Crystal	Space group	observed	Functional	Remark	Formation energy [eV/atom]
Si3GeS4Se4	P1	-	r²SCAN+D3(BJ)-ATM	doubtful: it includes the strain energy of another functional's geometry	-0.58
hexagonal Li2Ag2SeTe	P-6m2	-	AM05	doubtful: it includes the strain energy of another functional's geometry	-0.47
tetragonal SrCo2In2	I4/mmm	-	SevenNet-0 (machine-learned potential)	-	0.09
TiMnRhSn	F-43m	-	DFT (PBEsol)	-	-0.48
orthorhombic InAl3AsBi3	Amm2	-	PET-OMat-S (machine-learned potential)	-	0.00
monoclinic InGaB3Sb5	Cm	-	MACE-MPA-0 (machine-learned potential)	-	0.30
trigonal NbMoS3Se	P3m1	-	HSE06+D3(BJ)	-	-1.08
rhombohedral MgCd4Se2Te3	R3m	-	DFT (PBEsol)	-	-0.53
AlBiTe2	C2/c	-	optB88-vdW	doubtful: it includes the strain energy of another functional's geometry	-0.22
Ni9Ga2Ge	P-3m1	-	DFT (PBEsol)	-	-0.32
rhombohedral CaZrP2	R-3m	-	DFT (PBEsol)	-	-1.31
rhombohedral RbIrF6	R-3m	-	LAK	doubtful: it includes the strain energy of another functional's geometry	-2.24
β-HgS	-	formation enthalpy = -53.6 kJ/mol (metacinnabar, 298.15 K)	DFT (PBEsol)	doubtful	-0.20
cubic NbIrSi	F-43m	-	DFT (PBEsol)	-	-0.74
monoclinic MgCd2HgTe4	Pm	-	r2SCAN meta-GGA	-	-0.59
rhombohedral Pt3STe5	R3	-	PET-OMat-S (machine-learned potential)	doubtful: it includes the strain energy of another functional's geometry	-0.37
rhombohedral Pb4CdSe5	R-3m	-	optB88-vdW	doubtful: it includes the strain energy of another functional's geometry	-0.56
ZrRuTe	F-43m	-	DFT (PBEsol)	-	-0.71
TiRh4Pt	F-43m	-	SevenNet-l3i5 (machine-learned potential)	-	-0.15
monoclinic HfW2MoSi4	Pm	-	optB88-vdW	doubtful: it includes the strain energy of another functional's geometry	-0.13
orthorhombic MgPb4Se4S	Immm	-	r2SCAN meta-GGA	-	-0.81
Mg4ZnS5	I4/m	-	r2SCAN meta-GGA	-	-1.49
Ta2GaC MAX phase	P63/mmc	-	r2SCAN meta-GGA	-	-0.60
trigonal Ga8P7As	P3m1	-	optB86b-vdW	doubtful: it includes the strain energy of another functional's geometry	-0.39